{"formula": "Ba6PtO5", "sg": "C2/m, No. 12", "xc": "DFT (r2SCAN)", "electron DOS effective mass [m0]": 1.8, "conduction-band effective DOS at 300 K [cm⁻³]": 5.8e+19, "gap to the next-higher conduction band [eV]": 0.19, "hole effective mass [m0]": 1.0, "effective hole mass for density of states calculations [m0]": 3.7, "valence band effective density of states Nv at 300 K [cm⁻³]": 1.8e+20}
{"formula": "MTT-type zeolite silica", "sg": "Pmmn, No. 59", "xc": "DFT (r2SCAN)", "electron DOS effective mass [m0]": 0.63, "conduction-band effective DOS at 300 K [cm⁻³]": 1.3e+19, "gap to the next-higher conduction band [eV]": 0.05, "hole effective mass [m0]": 2.9, "effective hole mass for density of states calculations [m0]": 5.3, "valence band effective density of states Nv at 300 K [cm⁻³]": 3e+20}
{"formula": "CsAcF4", "sg": "P4/mmm", "xc": "DFT (r2SCAN)", "electron DOS effective mass [m0]": 0.55, "conduction-band effective DOS at 300 K [cm⁻³]": 1e+19, "gap to the next-higher conduction band [eV]": 1.27, "hole effective mass [m0]": 5.4, "effective hole mass for density of states calculations [m0]": 7.2, "valence band effective density of states Nv at 300 K [cm⁻³]": 4.9e+20}
{"formula": "KLi2VO4", "sg": "I-42m", "xc": "DFT (r2SCAN)", "electron DOS effective mass [m0]": 4.9, "conduction-band effective DOS at 300 K [cm⁻³]": 2.7e+20, "gap to the next-higher conduction band [eV]": 0.15, "hole effective mass [m0]": 4.4, "effective hole mass for density of states calculations [m0]": 9.6, "valence band effective density of states Nv at 300 K [cm⁻³]": 7.5e+20}
{"formula": "half-Heusler HfPdSn", "xc": "DFT (r2SCAN)", "electron DOS effective mass [m0]": 1.5, "conduction-band effective DOS at 300 K [cm⁻³]": 4.4e+19, "gap to the next-higher conduction band [eV]": 1.15, "hole effective mass [m0]": 0.63, "effective hole mass for density of states calculations [m0]": 2.3, "valence band effective density of states Nv at 300 K [cm⁻³]": 9e+19}
{"formula": "Co5(P2O7)4", "sg": "P-1, No. 2", "xc": "r2SCAN+U", "electron DOS effective mass [m0]": 13, "conduction-band effective DOS at 300 K [cm⁻³]": 1.2e+21, "energy offset of the next same-spin conduction band [eV]": 0.75, "effective hole mass for density of states calculations [m0]": 15, "valence band effective density of states Nv at 300 K [cm⁻³]": 1.4e+21, "ΔE to next VB (same spin) [eV]": 0.13}
{"formula": "C10H8Br2CdCl2N2", "sg": "P21/c, No. 14", "xc": "r2SCAN+rVV10", "electron DOS effective mass [m0]": 5.7, "conduction-band effective DOS at 300 K [cm⁻³]": 3.4e+20, "gap to the next-higher conduction band [eV]": 0.00, "hole effective mass [m0]": 4.0, "effective hole mass for density of states calculations [m0]": 7.0, "valence band effective density of states Nv at 300 K [cm⁻³]": 4.6e+20}
{"formula": "Rb4Ge3B6O17", "sg": "Cc", "xc": "DFT (r2SCAN)", "electron DOS effective mass [m0]": 0.58, "conduction-band effective DOS at 300 K [cm⁻³]": 1.1e+19, "gap to the next-higher conduction band [eV]": 0.20, "effective hole mass for density of states calculations [m0]": 19, "valence band effective density of states Nv at 300 K [cm⁻³]": 2.2e+21, "energy spacing of the two uppermost valence bands [eV]": 0.00}
{"formula": "Sr2ZnWO6", "sg": "I4/m", "xc": "DFT (r2SCAN)", "electron DOS effective mass [m0]": 3.9, "conduction-band effective DOS at 300 K [cm⁻³]": 2e+20, "gap to the next-higher conduction band [eV]": 0.41, "hole effective mass [m0]": 1.1, "effective hole mass for density of states calculations [m0]": 6.1, "valence band effective density of states Nv at 300 K [cm⁻³]": 3.8e+20}
{"formula": "Rb2U3O8(TeO3)2", "sg": "P-1, No. 2", "xc": "DFT (r2SCAN)", "electron DOS effective mass [m0]": 23, "conduction-band effective DOS at 300 K [cm⁻³]": 2.8e+21, "gap to the next-higher conduction band [eV]": 0.01, "hole effective mass [m0]": 4.7, "effective hole mass for density of states calculations [m0]": 3.9, "valence band effective density of states Nv at 300 K [cm⁻³]": 2e+20}
{"formula": "FrK2Ag3As2", "sg": "R-3m, No. 166", "xc": "r2SCAN+rVV10", "electron DOS effective mass [m0]": 0.26, "conduction-band effective DOS at 300 K [cm⁻³]": 3.4e+18, "gap to the next-higher conduction band [eV]": 0.86, "hole effective mass [m0]": 0.59, "effective hole mass for density of states calculations [m0]": 1.2, "valence band effective density of states Nv at 300 K [cm⁻³]": 3.1e+19}
{"formula": "Na3PaTi2S6", "sg": "C2/m", "xc": "DFT (r2SCAN)", "electron DOS effective mass [m0]": 6.4, "conduction-band effective DOS at 300 K [cm⁻³]": 4.1e+20, "energy offset of the next same-spin conduction band [eV]": 0.06, "hole effective mass [m0]": 5.5, "effective hole mass for density of states calculations [m0]": 7.2, "valence band effective density of states Nv at 300 K [cm⁻³]": 4.9e+20}
{"formula": "SrCo4In2Ge4", "sg": "I-42m, No. 121", "xc": "DFT (r2SCAN)", "electron DOS effective mass [m0]": 8.8, "conduction-band effective DOS at 300 K [cm⁻³]": 6.6e+20, "gap to the next-higher conduction band [eV]": 0.00, "hole effective mass [m0]": 1.0, "effective hole mass for density of states calculations [m0]": 2.7, "valence band effective density of states Nv at 300 K [cm⁻³]": 1.1e+20}
{"formula": "AcCoRhO6", "sg": "P312", "xc": "r2SCAN+U", "electron DOS effective mass [m0]": 4.7, "conduction-band effective DOS at 300 K [cm⁻³]": 2.6e+20, "energy offset of the next same-spin conduction band [eV]": 0.41, "hole effective mass [m0]": 2.6, "effective hole mass for density of states calculations [m0]": 4.7, "valence band effective density of states Nv at 300 K [cm⁻³]": 2.5e+20}
{"formula": "C7H7NO4", "sg": "Pna21, No. 33", "xc": "r2SCAN+rVV10", "electron DOS effective mass [m0]": 5.3, "conduction-band effective DOS at 300 K [cm⁻³]": 3.1e+20, "gap to the next-higher conduction band [eV]": 0.00, "hole effective mass [m0]": 8.8, "effective hole mass for density of states calculations [m0]": 8.7, "valence band effective density of states Nv at 300 K [cm⁻³]": 6.4e+20}
{"formula": "tin disulfide", "sg": "I-42d, No. 122", "xc": "r2SCAN+rVV10", "electron DOS effective mass [m0]": 0.33, "conduction-band effective DOS at 300 K [cm⁻³]": 4.7e+18, "gap to the next-higher conduction band [eV]": 1.01, "hole effective mass [m0]": 1.3, "effective hole mass for density of states calculations [m0]": 1.6, "valence band effective density of states Nv at 300 K [cm⁻³]": 5e+19}